Compound; Case; Functional; Remark; Result
near-interface Ga vacancy, Al2SiO5 on (0001) GaN; 0.8 Å into the GaN from interface 1, the Ga face, (0001), of GaN against Al2SiO5, at a site bonded to 3 N + 1 O; TASK; "one site in one model; a metastable level in HSE06; the defect moves or rebonds away from this site; includes a wider rearrangement of the stack; not converged with the cell's size; a broken-symmetry spin state; the same calculation in HSE06 missed its lab check"; E(+3/0) − EV, with EV of GaN 0.81 eV
a Ga dangling bond (backed by three N) with added OH near the interface of SiO2 on the polar faces of GaN; 0.7 Å into the GaN from interface 1, the Ga face, (0001), of GaN against SiO2; r2SCAN meta-GGA; "one site in one model; one charge is only metastable; a lower structure may be missing; the passivant also bonds to other atoms; its depth differs with its charge; the same calculation in HSE06 missed its lab check"; E(+1/0) − EV, with EV of GaN -0.77 eV
Mg-for-Ga substitution at a Ga dangling bond with three N back-bonds near the interface of Si3N4 on polar GaN surfaces; 0.6 Å into the GaN from interface 1, the Ga face, (0001), of GaN against Si3N4; r2SCAN meta-GGA; "one site in one model; one charge is only metastable; the same calculation in HSE06 missed its lab check"; E(0/-1) − EV, with EV of GaN 2.76 eV
Ga vacancy with added H near the interface of Al2O3 on GaN(0001); 3.4 Å into the GaN from interface 1, the Ga face, (0001), of GaN against Al2O3; HISS; "one site in one model; the defect moves or rebonds away from this site; includes a wider rearrangement of the stack; the same calculation in HSE06 missed its lab check"; "E(+4/+3) − EV, with EV of GaN 0.94 eV; E(+3/-1) − EV, with EV of GaN 1.93 eV"